Calculated properties

- gas-phase ligand exchange MoH2Cp2 + SiH3N(CH3)2 → MoH(N(CH3)2)Cp2 + SiH4: transition-state theory with Eckart tunneling on ωB97M-V//ωB97X-D3(BJ) (remark: not checked against measurements; part of the path wasn't followed, so the barrier may be higher) log10 of the reaction probability per collision (100 °C, high-pressure limit) -40.5, log10 of the reaction probability per collision (200 °C, high-pressure limit) -33.4, log10 of the reaction probability per collision (300 °C, high-pressure limit) -28.8, log10 of the reaction probability per collision (400 °C, high-pressure limit) -25.5
- bare Mo(110) surface, reaction [C5H7O2]* + Mo(C6H6)2 → [C5H7O2]Mo(C6H6)* + C6H6 at a full inhibitor layer of acetylacetone (enol) (bound by Hacac → C5H7O2* + ½ H2; 3.3 per nm²), 1.54 nm² cell, gas at 10 Pa: transition-state theory on r2SCAN+rVV10 (remark: not checked against measurements; a structure isn't fully relaxed; from a constrained structure, not a true saddle; the true top may be higher; with estimated vibrations) log10 of the reaction probability per collision (250 °C) -19.3
- pristine amorphous HfO₂, reaction [C6H5N]H* + MoCl5 → [C6H5N]MoCl4* + HCl at a full inhibitor layer of aniline (bound by aniline → C6H6N* + H*; 1.7 per nm²), less one molecule per cell,, 1.19 nm² cell, gas at 10 Pa: transition-state theory on r2SCAN+rVV10 (remark: not checked against measurements; an upper limit; one patch of a glass that a learned potential made; the reference layer relaxed to a lower form; with estimated vibrations) log10 of the reaction probability per collision (400 °C) 0.0
- bare Ru(0001), reaction MoO2Cl2 → MoO2Cl* + Cl* at a full inhibitor layer of acetylacetone (enol) (bound by Hacac → C5H7O2* + ½ H2; 2.5 per nm²), less one molecule per cell,, 1.57 nm² cell, gas at 10 Pa: transition-state theory on rev-vdW-DF2//r2SCAN+rVV10 (remark: not checked against measurements; an upper limit; with estimated vibrations) log10 of the reaction probability per collision (400 °C) 0.0
- bare TiN(100), reaction Ru(EtCp)2 → C14H17Ru* + H* (by C-H scission, on the surface's metal atoms; Ru(EtCp)2 = bis(ethylcyclopentadienyl)ruthenium) at a full inhibitor layer of ethanol (bound by EtOH → C2H5O* + ½ H2; 6.7 per nm²), 1.78 nm² cell, gas at 10 Pa: transition-state theory on optB88-vdW//r2SCAN+rVV10 (remark: not checked against measurements; no saddle was found; the products lie above the transition state; with estimated vibrations) log10 of the reaction probability per collision (250 °C) -21.5
- protonolysis reaction MoCl₅ + HN(CH₃)₂ → Mo(N(CH₃)₂)Cl₄ + HCl in the gas phase: transition-state theory with Eckart tunneling on ωB97M-V//ωB97X-D3(BJ) (remark: this method missed its lab check on rates) log10 of the reaction probability per collision (100 °C, high-pressure limit) -8.4, log10 of the reaction probability per collision (200 °C, high-pressure limit) -7.9, log10 of the reaction probability per collision (300 °C, high-pressure limit) -7.5, log10 of the reaction probability per collision (400 °C, high-pressure limit) -7.1
- gas-phase silylation Ru(MeCp)2 + SiH4 → Ru(MeCp)(SiH3) + MeCpH, MeCpH: 1-methylcyclopentadiene: transition-state theory with Eckart tunneling on ωB97M-V//ωB97X-D3(BJ) (remark: not checked against measurements; in ωB97M-V at 300 °C it's limited by the products' separation, so only an upper bound) log10 of the reaction probability per collision (100 °C, high-pressure limit) -38.2, log10 of the reaction probability per collision (200 °C, high-pressure limit) -29.3, log10 of the reaction probability per collision (300 °C, high-pressure limit) -23.6, log10 of the reaction probability per collision (400 °C, high-pressure limit) -19.5
- bare W(110), reaction Mo(MeCp)(CO)2(NO) → O* + C8H7MoNO2* (Mo(MeCp)(CO)2(NO) = dicarbonyl(methylcyclopentadienyl)(nitrosyl)molybdenum) at a full inhibitor layer of aniline (bound by aniline → C6H6N* + ½ H2; 2.0 per nm²), 1.48 nm² cell, gas at 10 Pa: transition-state theory on r2SCAN+rVV10 (remark: not checked against measurements; an upper limit; with estimated vibrations) log10 of the reaction probability per collision (250 °C) 0.0
- formation of MoH(O)(SiH₃O)F₂ from MoO₂F₂ and SiH₄ via gas-phase addition: transition-state theory with Eckart tunneling on ωB97M-V//ωB97X-D3(BJ) (remark: not checked against measurements; may be far slower at low pressure) log10 of the reaction probability per collision (100 °C, high-pressure limit) -14.7, log10 of the reaction probability per collision (200 °C, high-pressure limit) -12.5, log10 of the reaction probability per collision (300 °C, high-pressure limit) -11.0, log10 of the reaction probability per collision (400 °C, high-pressure limit) -9.9
- gas-phase reaction Al(CH3CH(CH3)O)(CH3)2 + SiH3NHSiH3 → Al(CH3CH(CH3)O)(N(SiH3)2)(CH3) + CH4, second reactant: a molecular model of an imide bridge; surface modeled: silicon nitride: transition-state theory with Eckart tunneling on ωB97M-V//ωB97X-D3(BJ) (remark: not checked against measurements) log10 of the reaction probability per collision (100 °C, high-pressure limit) -10.1, log10 of the reaction probability per collision (200 °C, high-pressure limit) -9.6, log10 of the reaction probability per collision (300 °C, high-pressure limit) -9.2, log10 of the reaction probability per collision (400 °C, high-pressure limit) -8.8
- homogeneous gas reaction in which Al(CH₃)₂Cl and SiH₂Cl₂ swap ligands to yield AlH(CH₃)Cl and SiHCl₂CH₃: transition-state theory with Eckart tunneling on ωB97M-V//ωB97X-D3(BJ) (remark: not checked against measurements) log10 of the reaction probability per collision (100 °C, high-pressure limit) -18.2, log10 of the reaction probability per collision (200 °C, high-pressure limit) -15.7, log10 of the reaction probability per collision (300 °C, high-pressure limit) -14.1, log10 of the reaction probability per collision (400 °C, high-pressure limit) -12.9
- a-Ta₂O₅ slab with 4.7 surface OH per nm², reaction O-H* + Hf(OiPr)4 → O-Hf(OiPr)3* + iPrOH (Hf(OiPr)4 = tetraisopropoxohafnium), 1.27 nm² cell, gas at 10 Pa: transition-state theory on ωB97M-V//r2SCAN+rVV10 (remark: r2SCAN+rVV10 missed its lab check on sticking probabilities; an upper limit; no saddle was found; one patch of a glass that a learned potential made; the path is probably at a poor site; the slab has a lower form) log10 of the reaction probability per collision (250 °C) 0.0
- a-Al₂O₃ slab with 7.2 surface OH per nm², reaction [C4H12NSi]* + Mo(C6H6)2 → [C4H12NSi]Mo(C6H6)* + C6H6 at a full inhibitor layer of bis(dimethylamino)dimethylsilane (bound by SiMe2(NMe2)2 + H* → SiC4H12N* + C2H7N; 1.8 per nm²), 1.11 nm² cell, gas at 10 Pa: transition-state theory on r2SCAN+rVV10 (remark: not checked against measurements; a structure isn't fully relaxed; from a constrained structure, not a true saddle; one patch of a glass that a learned potential made; the slab has a lower form; the true top may be higher; with estimated vibrations) log10 of the reaction probability per collision (250 °C) -20.7
- gas-phase reaction HfCp2Cl2 + cyclo[OSiH2OSiH2] → Hf(OSiH2OSiH2Cl)Cp2Cl, second reactant: a molecular model of a siloxane ring of two Si; surface modeled: silica: transition-state theory with Eckart tunneling on ωB97M-V//ωB97X-D3(BJ) (remark: not checked against measurements; overstated, as the saddle lies below the reactants) log10 of the reaction probability per collision (100 °C, high-pressure limit) -3.3, log10 of the reaction probability per collision (200 °C, high-pressure limit) -3.9, log10 of the reaction probability per collision (300 °C, high-pressure limit) -4.3, log10 of the reaction probability per collision (400 °C, high-pressure limit) -4.5
- gas-phase reaction C6H5NH2 + SiH(OSiH3)3 → H2 + Si(OSiH3)3(NHC6H5), second reactant: a molecular model of a hydride; surface modeled: silica: transition-state theory with Eckart tunneling on ωB97M-V//ωB97X-D3(BJ) (remark: not checked against measurements) log10 of the reaction probability per collision (100 °C, high-pressure limit) -27.3, log10 of the reaction probability per collision (200 °C, high-pressure limit) -23.2, log10 of the reaction probability per collision (300 °C, high-pressure limit) -20.4, log10 of the reaction probability per collision (400 °C, high-pressure limit) -18.5
- gas-phase oxidative addition Pt(CH3)2(cod) + CH4 → PtH(CH3)3(cod), cod: 1,5-cyclooctadiene: transition-state theory with Eckart tunneling on ωB97M-V//ωB97X-D3(BJ) (remark: this method missed its lab check on rates; may be far slower at low pressure) log10 of the reaction probability per collision (100 °C, high-pressure limit) -33.3, log10 of the reaction probability per collision (200 °C, high-pressure limit) -27.2, log10 of the reaction probability per collision (300 °C, high-pressure limit) -23.2, log10 of the reaction probability per collision (400 °C, high-pressure limit) -20.4
- a-TiO₂ slab with 4.1 surface OH per nm², reaction [C2H5O]* + Hf(NMe2)4 → NMe2* + [C2H5O]Hf(NMe2)3 (Hf(NMe2)4 = tetrakis(dimethylamido)hafnium) at a full inhibitor layer of ethanol (bound by EtOH + OH* → C2H5O* + H2O; 4.1 per nm²), less one molecule per cell,, 1.46 nm² cell, gas at 10 Pa: transition-state theory on optB88-vdW//r2SCAN+rVV10 (remark: not checked against measurements; a higher saddle may lie on the way; no saddle was found; one patch of a glass that a learned potential made; the products lie above the transition state; with estimated vibrations) log10 of the reaction probability per collision (250 °C) -1.1
- homogeneous gas reaction in which InCl₃ and Si₂H₆ swap ligands to yield InHCl₂ and SiH₃SiH₂Cl: transition-state theory with Eckart tunneling on ωB97M-V//ωB97X-D3(BJ) (remark: not checked against measurements) log10 of the reaction probability per collision (100 °C, high-pressure limit) -14.2, log10 of the reaction probability per collision (200 °C, high-pressure limit) -12.2, log10 of the reaction probability per collision (300 °C, high-pressure limit) -10.9, log10 of the reaction probability per collision (400 °C, high-pressure limit) -10.0
- the gas-phase abstraction Ga(CH3)3 + Cl → Ga(CH2)(CH3)2 + HCl: transition-state theory with Eckart tunneling on ωB97M-V//ωB97X-D3(BJ) (remark: overstated, as the saddle lies below the reactants; the pair may be trapped as a complex) log10 of the reaction probability per collision (100 °C, high-pressure limit) -0.2, log10 of the reaction probability per collision (200 °C, high-pressure limit) -0.4, log10 of the reaction probability per collision (300 °C, high-pressure limit) -0.7, log10 of the reaction probability per collision (400 °C, high-pressure limit) -0.9
- amorphous Si3N4 with 4.3 NH2 and 4.3 NH per nm², reaction N-H* + MoCl5 → N-MoCl4* + HCl at a full inhibitor layer of 2,2,6,6-tetramethyl-3,5-heptanedione (enol) (bound by Hthd + NH2* → C11H19O2* + NH3; 1.7 per nm²), 1.16 nm² cell, gas at 10 Pa: transition-state theory on HSE06-D3(BJ)//r2SCAN+rVV10 (remark: not checked against measurements; a higher saddle may lie on the way; from a constrained structure, not a true saddle; its edge-sharing tetrahedra may be unusually reactive; one patch of a glass that a learned potential made; the slab has a lower form; with estimated vibrations) log10 of the reaction probability per collision (400 °C) -13.3
- gas-phase ligand exchange NiCp2 + AlH3 → NiHCp + AlH2Cp: transition-state theory with Eckart tunneling on ωB97M-V//ωB97X-D3(BJ) (remark: not checked against measurements; in ωB97M-V at 300 °C it's limited by the products' separation, so only an upper bound; overstated, as the saddle lies below the reactants) log10 of the reaction probability per collision (100 °C, high-pressure limit) -8.8, log10 of the reaction probability per collision (200 °C, high-pressure limit) -6.4, log10 of the reaction probability per collision (300 °C, high-pressure limit) -4.8, log10 of the reaction probability per collision (400 °C, high-pressure limit) -4.1
- homogeneous gas reaction in which TiF₄ and SiH(CH₃)₃ swap ligands to yield TiHF₃ and SiF(CH₃)₃: transition-state theory with Eckart tunneling on ωB97M-V//ωB97X-D3(BJ) (remark: not checked against measurements) log10 of the reaction probability per collision (100 °C, high-pressure limit) -17.1, log10 of the reaction probability per collision (200 °C, high-pressure limit) -14.5, log10 of the reaction probability per collision (300 °C, high-pressure limit) -12.8, log10 of the reaction probability per collision (400 °C, high-pressure limit) -11.6
- gas-phase silylation SiH(N(CH3)2)3 + SiH4 → CH3N(CH3)Si(N(CH3)2)(SiH3)N(CH3)CH3 + H2: transition-state theory with Eckart tunneling on ωB97M-V//ωB97X-D3(BJ) (remark: not checked against measurements) log10 of the reaction probability per collision (100 °C, high-pressure limit) -44.2, log10 of the reaction probability per collision (200 °C, high-pressure limit) -36.0, log10 of the reaction probability per collision (300 °C, high-pressure limit) -30.6, log10 of the reaction probability per collision (400 °C, high-pressure limit) -26.7
- the gas-phase reaction HfI4 + cyclo[OSiH2OSiH2] → Hf(OSiH2OSiH2I)I3, second reactant: a molecular model of a siloxane ring of two Si; surface modeled: silica: transition-state theory with Eckart tunneling on ωB97M-V//ωB97X-D3(BJ) (remark: not checked against measurements; overstated, as the saddle lies below the reactants) log10 of the reaction probability per collision (100 °C, high-pressure limit) 0.0, log10 of the reaction probability per collision (200 °C, high-pressure limit) -0.3, log10 of the reaction probability per collision (300 °C, high-pressure limit) -0.9, log10 of the reaction probability per collision (400 °C, high-pressure limit) -1.4